Calculated properties

formula  symmetry  system  theory  remark  result
Rh2NiAl  P4/mmm  -  HSE  -  near-Fermi-level density of states (DOS, window half-width ≈ 0.2 eV) 0.532 states/eV per atom; average Fermi velocity 4.340 10⁵ m/s; modulus of rigidity (Hill average) 111.0 GPa; Young's modulus (Voigt–Reuss–Hill average) 287.1 GPa; elastic constant C11 407.7 GPa; elastic constant C12 103.2 GPa
Lu2WMo  P4mm, #99  lattice parameters set to Sc2WMo values  GGA-PBEsol  -  near-Fermi-level density of states (DOS, window half-width ≈ 0.2 eV) 0.742 states/eV per atom; average Fermi velocity 3.939 10⁵ m/s; ħω_p (directional average) 4.437 eV; free-carrier plasma energy in the ab plane 4.725 eV; ħω_p,c 3.796 eV; directionally averaged resistivity–mean free path product 11.82 10⁻¹⁶ Ω m²
CoPtSi4  R-3m, #166  -  DFT-LDA  -  near-Fermi-level density of states (DOS, window half-width ≈ 0.2 eV) 0.185 states/eV per atom
zirconium disilicide (ZrSi2)  Cmmm, #65  -  mBEEF  -  near-Fermi-level density of states (DOS, window half-width ≈ 0.2 eV) 0.282 states/eV per atom; energy difference ΔE with respect to the Cmcm phase 106.1 meV/atom
Pd7Li  Fm-3m, #225  -  r²SCAN  -  near-Fermi-level density of states (DOS, window half-width ≈ 0.2 eV) 1.425 states/eV per atom
MnCo5  P-62m, #189  -  optB88-vdW  doubtful  near-Fermi-level density of states (DOS, window half-width ≈ 0.2 eV) 1.262 states/eV per atom; electron spin polarization in an energy window around EF -15.95 %; maximum atom-resolved spin moment 1.890 μ_B
YPdGa6  P4/mmm, #123  -  DFT-LDA  doubtful  near-Fermi-level density of states (DOS, window half-width ≈ 0.2 eV) 0.274 states/eV per atom
Sc3CuGa5  P-62m  -  HSE  -  near-Fermi-level density of states (DOS, window half-width ≈ 0.2 eV) 0.363 states/eV per atom
MoHf2C3  P3m1, #156  -  GGA-PBEsol  -  near-Fermi-level density of states (DOS, window half-width ≈ 0.2 eV) 0.619 states/eV per atom; modulus of rigidity (Hill average) 45.59 GPa; Young's modulus (Voigt–Reuss–Hill average) 126.6 GPa; elastic constant C11 264.6 GPa; elastic constant C12 159.1 GPa; elastic constant C13 139.9 GPa
CdAg  P4/nmm, #129  lattice parameters set to AuAg values  HSE  doubtful: the k-mesh, or the interpolation on it, may be too coarse  near-Fermi-level density of states (DOS, window half-width ≈ 0.2 eV) 0.250 states/eV per atom; average Fermi velocity 12.27 10⁵ m/s
VGeSb  I4mm, #107  lattice parameters set to VGeAs values  r²SCAN  -  near-Fermi-level density of states (DOS, window half-width ≈ 0.2 eV) 0.310 states/eV per atom; average Fermi velocity 3.298 10⁵ m/s
Au2B  P63/mmc  -  r2SCAN+SOC  -  near-Fermi-level density of states (DOS, window half-width ≈ 0.2 eV) 0.330 states/eV per atom
CaAu2Al  R-3m  -  r2SCAN+D3(BJ)  -  near-Fermi-level density of states (DOS, window half-width ≈ 0.2 eV) 0.421 states/eV per atom; average Fermi velocity 8.416 10⁵ m/s
FeB2  P6/mmm  -  PBEsol+SOC  -  near-Fermi-level density of states (DOS, window half-width ≈ 0.2 eV) 0.655 states/eV per atom; maximum atom-resolved spin moment 0.595 μ_B; magnitude of the largest atomic orbital magnetic moment 0.018 μ_B
CoPd5GeSi2  Amm2  -  SOGGA11  -  near-Fermi-level density of states (DOS, window half-width ≈ 0.2 eV) 0.496 states/eV per atom
AgIrZn2  I-4m2, #119  -  r²SCAN  -  near-Fermi-level density of states (DOS, window half-width ≈ 0.2 eV) 0.412 states/eV per atom; average Fermi velocity 6.367 10⁵ m/s; ħω_p (directional average) 5.691 eV; free-carrier plasma energy in the ab plane 5.170 eV; ħω_p,c 6.611 eV; directionally averaged resistivity–mean free path product 10.43 10⁻¹⁶ Ω m²